Simulation summary

## Re2C [P63/mmc]
r²SCAN results
near-Fermi-level density of states (DOS, window half-width ≈ 0.4 eV): 0.249 states/eV per atom

## ZnLiSb [Pmmn, #59], under +0.5% of biaxial strain in the (100) plane
GGA-PBE results
near-Fermi-level density of states (DOS, window half-width ≈ 0.4 eV): 0.105 states/eV per atom

## Fe6TiGe6 [P6/mmm, #191], Ge-site Si (Si_Ge) (site 1 of 3), 16.7% Si
DFT-LDA results
near-Fermi-level density of states (DOS, window half-width ≈ 0.4 eV): 1.028 states/eV per atom
spin polarisation in the vicinity of the Fermi level: -37.12 %
total spin moment ms of the cell: 7.701 μ_B
maximum site-projected spin moment: 1.331 μ_B

## In7Pt3 [Im-3m, #229]
GGA-PBEsol results
remark: doubtful
near-Fermi-level density of states (DOS, window half-width ≈ 0.4 eV): 0.286 states/eV per atom

## B5N3As2 [R3m], neutral N vacancy (site 3 of 3), 40-atom cell
GFN1-xTB (tight binding) results
near-Fermi-level density of states (DOS, window half-width ≈ 0.4 eV): 0.058 states/eV per atom

## Si2CGe [R3m, #160]
RPBE+D3 results
near-Fermi-level density of states (DOS, window half-width ≈ 0.4 eV): 0.257 states/eV per atom

## Ni2AsBi [P-6m2, #187], Bi-site In (In_Bi), 1 in 8
GGA-PBE results
near-Fermi-level density of states (DOS, window half-width ≈ 0.4 eV): 0.584 states/eV per atom

## ordered In0.25Ga0.5Al0.25Sb0.75As0.25 [Cm, #8]
PBE+D3 results
near-Fermi-level density of states (DOS, window half-width ≈ 0.4 eV): 0.048 states/eV per atom

## ZnNaSb [P4/nmm, #129], Zn-site Au (Au_Zn), 1 in 8
DFT-LDA results
near-Fermi-level density of states (DOS, window half-width ≈ 0.4 eV): 0.176 states/eV per atom

## Ni2RuSi6 [P-3m1, #164]
GGA-PBEsol results
near-Fermi-level density of states (DOS, window half-width ≈ 0.4 eV): 0.276 states/eV per atom

## NbWS4, 2D sheet
SCAN results
near-Fermi-level density of states (DOS, window half-width ≈ 0.4 eV): 0.395 states/eV per atom

## ordered Sn0.1Ge0.7Si0.2 [Cm, #8]
GGA-PBE results
near-Fermi-level density of states (DOS, window half-width ≈ 0.4 eV): 0.060 states/eV per atom

## B1 NbC
rVV10 results
remark: doubtful
near-Fermi-level density of states (DOS, window half-width ≈ 0.4 eV): 0.390 states/eV per atom

## LiMgPtSn [F-43m]
GGA-PBEsol results
near-Fermi-level density of states (DOS, window half-width ≈ 0.4 eV): 0.260 states/eV per atom

## ordered Zr0.5Ti0.5N [P3m1, #156], Zr-site Nb (Nb_Zr), 1 in 9
GGA-PBEsol results
near-Fermi-level density of states (DOS, window half-width ≈ 0.4 eV): 0.315 states/eV per atom

## WRuN [P4/nmm], C substituting for N, 25% C
GGA-PBEsol results
near-Fermi-level density of states (DOS, window half-width ≈ 0.4 eV): 0.633 states/eV per atom

## CoSO [P3m1]
rev-vdW-DF2 results
remark: doubtful
near-Fermi-level density of states (DOS, window half-width ≈ 0.4 eV): 0.897 states/eV per atom

## C15 Co2Ti [Fd-3m, #227], Ti-site Sc (Sc_Ti), 25% Sc
GGA-PBE results
near-Fermi-level density of states (DOS, window half-width ≈ 0.4 eV): 1.354 states/eV per atom

## SnCu3 [P6_3/mmc, #194], neutral Sn vacancy (V_Sn), 24-atom cell
r²SCAN results
near-Fermi-level density of states (DOS, window half-width ≈ 0.4 eV): 0.278 states/eV per atom

## Ga5N2Sb2As [C2, #5]
PBEsol+D3(BJ) results
remark: doubtful
near-Fermi-level density of states (DOS, window half-width ≈ 0.4 eV): 0.022 states/eV per atom

## Ge2SiC [P-4m2]
GGA-PBE results
near-Fermi-level density of states (DOS, window half-width ≈ 0.4 eV): 0.061 states/eV per atom

## CuPdSiGe3 [R3m, #160]
GGA-PBE results
near-Fermi-level density of states (DOS, window half-width ≈ 0.4 eV): 0.372 states/eV per atom

## VTiGe4 [F222, #22]
GGA-PBEsol results
near-Fermi-level density of states (DOS, window half-width ≈ 0.4 eV): 0.469 states/eV per atom

## TiHf2CN2 [I4mm, #107]
GGA-PBEsol results
near-Fermi-level density of states (DOS, window half-width ≈ 0.4 eV): 0.297 states/eV per atom

## B2 RuZr
GGA-PBE results
near-Fermi-level density of states (DOS, window half-width ≈ 0.4 eV): 0.360 states/eV per atom

## Al4ZnCu [I422, #97], Cu-site Li (Li_Cu), 1 in 4
RPBE results
near-Fermi-level density of states (DOS, window half-width ≈ 0.4 eV): 0.276 states/eV per atom

## CaSb2 [P2_1/m, #11]
optB86b-vdW results
near-Fermi-level density of states (DOS, window half-width ≈ 0.4 eV): 0.292 states/eV per atom

## OsZrP [P31m, #157]
LAK results
remark: doubtful: the average over energy may be far from the value at the Fermi level itself, and can even change the other way
near-Fermi-level density of states (DOS, window half-width ≈ 0.4 eV): 0.428 states/eV per atom

## PbSnTa6 [Pm-3, #200]
GGA-PBEsol results
remark: doubtful: the average over energy may be far from the value at the Fermi level itself, and can even change the other way
near-Fermi-level density of states (DOS, window half-width ≈ 0.4 eV): 0.888 states/eV per atom

## AgSbI4 [P3m1, #156], Sb-site Bi (Bi_Sb), 1 in 4
PBE+D3 results
remark: doubtful: the average over energy may be far from the value at the Fermi level itself, and can even change the other way
near-Fermi-level density of states (DOS, window half-width ≈ 0.4 eV): 0.444 states/eV per atom

## V2ScN2Br [P-6m2, #187], Br-site Se (Se_Br), 1 in 4
GGA-PBE results
near-Fermi-level density of states (DOS, window half-width ≈ 0.4 eV): 0.707 states/eV per atom
spin polarisation in the vicinity of the Fermi level: 6.76 %
total spin moment ms of the cell: 1.539 μ_B
maximum site-projected spin moment: 0.553 μ_B

## Ti [Fm-3m, #225], neutral H at an interstitial site (H_i), 27-atom cell
PW91 results
near-Fermi-level density of states (DOS, window half-width ≈ 0.4 eV): 1.571 states/eV per atom